First-principles data

HSE06//r2SCAN+rVV10 predicts that a rearranged form of bare β-Si3N4(0001), after replacing 2 N by 3 O at 4.0 places per nm² (periodic surface cell, 1.50 nm² in area) (remark: a rebuilt layer, which a real surface needn't reach) has a surface-modification-induced change in vacuum level relative to the electrostatic potential at the slab center of 0.35 eV. HSE06//r2SCAN+rVV10 gives a rearranged OH-bearing amorphous SiO2 slab with 2.8 F atoms per nm² in place of OH (periodic surface cell, 1.45 nm² in area) (remark: one patch of a glass that a learned potential made) a surface-modification-induced change in vacuum level relative to the electrostatic potential at the slab center of 0.66 eV. rev-vdW-DF2//r2SCAN+rVV10 predicts that amorphous HfO2 with an initial OH coverage of 6.7 nm⁻², after substitution of 5.0 OH/nm² by Cl (periodic surface cell, 1.20 nm² in area) (remark: a rebuilt layer, which a real surface needn't reach; one patch of a glass that a learned potential made) has a surface-modification-induced change in vacuum level relative to the electrostatic potential at the slab center of 1.92 eV. rev-vdW-DF2//r2SCAN+rVV10 gives AlN(10-10), with one NH2 on each top Al and one H on each top N, after replacing 6.5 NH2 per nm² by Cl (periodic surface cell, 0.93 nm² in area) a surface-modification-induced change in vacuum level relative to the electrostatic potential at the slab center of 2.36 eV.